Calculated properties

Within HSE06, C24H35I2NO5 in P1 is found to have a calculated direct band gap of 4.44 eV, a calculated E_g (with SOC) of 4.19 eV and a calculated minimum vertical band gap in the presence of SOC of 4.19 eV. Mg3La in P63/mmc was studied in r2SCAN, where its reflectance at a wavelength of 450 nm equals 59 %, its reflectance at a wavelength of 550 nm equals 66 %, its reflectance at a wavelength of 633 nm equals 65 % and its reflectance at a wavelength of 650 nm equals 64 %. IrNi2Sb6 in P-31m was studied in r2SCAN, where its average Bader charge of Ni equals -0.37 e, its average Bader charge of Ir equals -0.85 e and its average Bader charge of Sb equals 0.26 e. The 99Ru Mössbauer spectrum of Ru4MgSc5 in P4/mmm was studied in r2SCAN, where its site-averaged isomer shift δ_IS (rel. to Ru metal) equals -0.09 mm/s. Within r2SCAN+rVV10, Ba(OH)Br·2H2O in P4/nmm is found to have a magnitude of C_Q(Br) of 25.6 MHz and a max. NQR freq. (Br) of 12.8 MHz. Within r2SCAN, InCo3B in Pm-3m is found to have a logarithmic derivative of the magnetic moment with respect to volume of 1.82 and a bulk modulus of 181 GPa. Within r2SCAN+rVV10, SrBaSb in P4/nmm is found to have a Ba 5d partial density of states at the Fermi level per eV per Ba atom of 0.092, a Sr 4d partial density of states at the Fermi level per eV per Sr atom of 0.062, a Sb 5s partial density of states at the Fermi level per eV per Sb atom of 0.012 and a Sb 5p partial density of states at the Fermi level per eV per Sb atom of 0.079. Ga12PbO19 in P63/mmc was studied in r2SCAN, where its valence-band separation E_v1 − E_v2 equals 0.00 eV. Within r2SCAN, HgAcRbO3 in P21/m is found to have an average Bader volume of Rb of 27.4 Å^3, an average Bader volume of Hg of 32.4 Å^3, an average Bader volume of Ac of 23.3 Å^3 and an average Bader volume of O of 18.3 Å^3. Within r2SCAN+rVV10, C19H24N4O3 in P1 is found to have an average Bader charge of C of 0.37 e, an average Bader charge of H of 0.08 e, an average Bader charge of O of -1.23 e and an average Bader charge of N of -1.30 e. Zn6AuTi in P4/mmm was studied in r2SCAN, where its free-carrier plasma energy without interband screening equals 4.93 eV, its minimum Drude plasma frequency over polarization directions equals 3.60 eV, its lowest-energy plasmon equals 13.61 eV, its solar energy absorption of an opaque layer equals 39 %, its luminous transmittance of a 10 nm thick film equals 15 % and its spectral width of the hyperbolic regime equals 0.00 eV. Within r2SCAN, Ru4BaAs12 skutterudite is found to have an ω_p of 1.55 eV, a Fermi velocity v_F (rms) of 3.04 ×10⁵ m/s and a product of resistivity and mean free path of 66.5 ×10⁻¹⁶ Ω m². Ga2IrSc5 in I4/mcm was studied in r2SCAN, where its electric field gradient (EFG) V_zz at gallium nuclei equals -3.70 ×10²¹ V/m², its EFG asymmetry (Ga) equals 0.25, its magnitude of C_Q(Ga) equals 15.3 MHz and its max. NQR freq. (Ga) equals 7.73 MHz. Ga3Mg6La2 in P-62m was studied in r2SCAN, where its magnitude of C_Q(Ga) equals 16.3 MHz and its max. NQR freq. (Ga) equals 8.48 MHz. SrF2 in P-62m was studied in r2SCAN, where its effective mass of electrons in the (001) plane equals 0.71 m0 and its electron m* (∥ c) equals 0.44 m0. Sr2MnB2O6 in C2/m was studied in r2SCAN+U, where its bulk elastic modulus equals 107 GPa. Within r2SCAN, NiSi4P4 in P1 is found to have an elastic constant C11 of 173 GPa, an elastic constant C12 of 51.8 GPa, an elastic constant C13 of 71.4 GPa, an elastic constant C22 of 219 GPa, an elastic constant C23 of 40.8 GPa and an elastic constant C33 of 172 GPa. Ti2FeKO6 in C2/c was studied in r2SCAN+U, where its electric field gradient (EFG) V_zz at titanium nuclei equals -1.63 ×10²¹ V/m², its EFG asymmetry (Ti) equals 0.94, its magnitude of C_Q(Ti) equals 9.75 MHz and its max. NQR freq. (Ti) equals 1.89 MHz. InZnCoZr in F-43m was studied in r2SCAN, where its average Bader volume of Zr equals 14.8 Å^3, its average Bader volume of Co equals 16.8 Å^3, its average Bader volume of Zn equals 15.6 Å^3 and its average Bader volume of In equals 18.8 Å^3. Within r2SCAN, Ru2NbIn in Fm-3m is found to have a CIE L* of 80, a CIE a* of 3, a CIELAB yellow-blue coordinate b* of -8 and a CIELAB chroma C* of 9. Within r2SCAN, NbTa4Zr in P-3m1 is found to have an optical dielectric constant (real part, 633 nm) of -6.9 and an ε_2 at 633 nm of 6.7. Within r2SCAN, GaCu2LaGe in P4/nmm is found to have an ω_p of 4.93 eV, a Fermi velocity v_F (rms) of 6.54 ×10⁵ m/s, a product of resistivity and mean free path of 14.4 ×10⁻¹⁶ Ω m², a plasma frequency along the direction where it is lowest of 4.30 eV, a largest principal plasma frequency of 5.22 eV and a product of resistivity and electron mean free path along the most favourable axis of 12.8 ×10⁻¹⁶ Ω m². Y8AsP4S3 in R-3m was studied in r2SCAN, where its free-carrier plasma energy without interband screening equals 4.56 eV, its minimum Drude plasma frequency over polarization directions equals 4.45 eV, its lowest-energy plasmon equals 1.55 eV, its width of the transparent region above the plasmon frequency equals 0.35 eV, its solar energy absorption of an opaque layer equals 56 % and its luminous transmittance of a 10 nm thick film equals 66 %. Within r2SCAN, FeNbP2 in Pnma is found to have a nearest-neighbour bond length d(Fe–P) of 2.27 Å and a nearest-neighbour bond length d(Nb–P) of 2.52 Å. Within r2SCAN+rVV10, TiY3K3S8 in R-3m is found to have a hull distance of 39 meV atom⁻¹, an E_coh of 5.05 eV per atom and a ρ_calc of 2.94 g/cm^3. C10H22N4O10 in C2 was studied in r2SCAN+rVV10, where its hull distance equals 71 meV atom⁻¹, its E_coh equals 4.51 eV per atom and its ρ_calc equals 1.53 g/cm^3. Rb2UTe2Se in C2/m was studied in r2SCAN+rVV10, where its mean atomic volume equals 37.4 Å³ per atom. SrCu2GeS4 in C2 was studied in HSE06, where its calculated direct band gap equals 2.07 eV and its calculated E_g (with SOC) equals 2.07 eV. Experiment gives SrCu2GeS4 (trigonal) a band gap of 2.8 eV. Within r2SCAN+rVV10 shifted to the HSE06 gap, LaRbTe4 in P4/nbm is found to have a calculated optical absorption onset relative to E_g of 0.91 eV, a direct absorption edge (α = 10 μm⁻¹) of 2.12 eV, an α_direct at λ = 589 nm of 7.1 per μm and an ideal solar cell efficiency for a 0.5 μm thick absorber with direct absorption only of 10.8 %. spinel Co2ZnS4 was studied in r2SCAN shifted to the HSE06 gap, where its α_direct at λ = 589 nm equals 0.00 per μm and its ideal solar cell efficiency for a 0.5 μm thick absorber with direct absorption only equals 8.0 %. C17H15CuNO4 in P-1 was studied in r2SCAN+rVV10, where its nearest-neighbour bond length d(H–C) equals 1.08 Å, its nearest-neighbour bond length d(C–O) equals 1.26 Å, its nearest-neighbour bond length d(N–C) equals 1.30 Å, its first-neighbor distance r(C–C) equals 1.37 Å and its nearest-neighbour bond length d(Cu–O) equals 1.97 Å. Within r2SCAN, Ca2PdAg in P4/mmm is found to have a free-carrier plasma energy without interband screening of 5.52 eV, a minimum Drude plasma frequency over polarization directions of 5.45 eV, a lowest-energy plasmon of 10.32 eV, a −ε_1/ε_2 at 633 nm of 1.6, a solar energy absorption of an opaque layer of 29 % and a luminous transmittance of a 10 nm thick film of 51 %.